{"formula": "Ir(MeCp)(cod) adsorbed on Ir(211) precovered with 5.5 H per nm²", "case": "1.82 nm² cell, cod: 1,5-cyclooctadiene", "xc": "rev-vdW-DF2", "remark": "an adsorbate's ring lies on the surface, and has nearly left its metal", "net charge of the adsorbed species by Bader analysis [e]": 0.19, "change in work function due to adsorption [eV]": -1.17, "largest harmonic frequency of the adsorbed species [1/cm]": 3081}
{"formula": "clean alpha-Al2O3 (0001)", "case": "gain peak (mostly the rock of CH3 bonded to N; the highest in wavenumber of 4 such) in the infrared difference spectrum (after less before, reacting groups only, field normal to the surface, 20 cm-1 line width) of the step SiMe2(NMe2)2 → SiMe2(NMe2)* + NMe2*, 1.4 nm² per periodic cell", "xc": "r²SCAN+rVV10", "remark": "such values missed their lab check in r2SCAN+rVV10; other bonds also changed, which the equation doesn't show; the product may have lower forms", "band position (harmonic approximation) [1/cm]": 1283}
{"formula": "a shorted capacitor of polar (Pca21) ZrO2 (001) between Mo(110) electrodes", "case": "8 cation planes thick, bcc Mo strained to fit the film, abrupt single-domain model, polarization counted from cubic fluorite, with 1/2 H added for each outermost cation at its top interface, polarized toward the top interface, at the interface that the polarization points toward", "xc": "r²SCAN+rVV10", "remark": "not checked against measurements; the film reconstructed here", "furthest extent of the film's oxygen beyond its last cation layer towards the electrode [Å]": 0.88}
{"formula": "a-In–Ga–Zn–O with cation ratio In:Ga:Zn = 2:1:1", "case": "O atom (bonded to 1 In, 2 Ga and 1 Zn; 2.62 Å from the defect) at interstitial H (charge -1; as H on metal; nearest metals Ga at 1.6 Å, In at 2.6 Å, Ga at 2.7 Å, Zn at 2.7 Å and Ga at 2.8 Å)", "xc": "DFT (r2SCAN)", "remark": "not checked against measurements; a learned potential made the glass; usually not the lowest form at this charge; without the cell's charged background, about 0.2 eV higher per unit of positive charge; with the core hole its sign may differ", "O 1s binding energy shift without final-state effects, relative to the O average in the defect-free film [eV]": -0.17, "ΔEB(O 1s, initial state) with respect to the same site in the defect-free cell [eV]": -0.31}
{"formula": "Si on Al's site near the interface of amorphous Al2O3 on amorphous InGa3Zn2O8", "case": "1.2 Å into the amorphous Al2O3 from interface 2, at a site bonded to 4 O, Fermi level at the VBM of amorphous InGa3Zn2O8, against Si and fcc Al", "xc": "hybrid DFT (HSE06)", "remark": "one site in one model; a hybrid's energy for a metal is a doubtful reference; not checked against measurements", "E_form(q = +1) [eV]": -2.74}
{"formula": "initially bare Cu(100), after adsorbing 11.8 F per nm²", "case": "removal of one surface atom as CuF(g), 1.01 nm² cell", "xc": "rev-vdW-DF2//r²SCAN+rVV10", "remark": "not checked against measurements; a rebuilt layer, which a real surface needn't reach; an upper bound", "removal energy at the easiest site found, with any ligands taken from the surface [eV]": 2.78}
{"formula": "a-In-Ga-O (cation ratio In:Ga = 1:5)", "case": "O atom (bonded to 1 In and 2 Ga; 2.60 Å from the defect) at an O vacancy (charge 0; the missing O was bonded to 3 Ga; nearest metals Ga at 1.5 Å, Ga at 1.5 Å, Ga at 3.4 Å, Ga at 3.7 Å and Ga at 3.7 Å)", "xc": "HSE06 on r²SCAN geometries", "remark": "such values missed their lab check; a learned potential made the glass; includes a lasting rearrangement of the glass", "C_Q(¹⁷O) [MHz]": 5.13}
{"formula": "cubic AlP", "case": "Re on the Al site (ReAl)", "xc": "hybrid DFT (HSE06)", "most positive stable charge state [e]": 2}